formula & system & theory & remark & ionization energy [eV] \\
\hline
SnPt3S2Se6 & sheet, uniaxially strained by -1.6% along a shortest lattice vector & RPBE & - & 5.2 \\
MoSSe & sheet, +1.5% in-plane uniaxial strain perpendicular to the shortest lattice vector, other dimensions fixed & r2SCAN+rVV10 & doubtful & 6.2 \\
WMoTe4 & sheet & GGA-PBEsol & - & 4.8 \\
BiSbSeTe2 & sheet & rSCAN & doubtful & 5.4 \\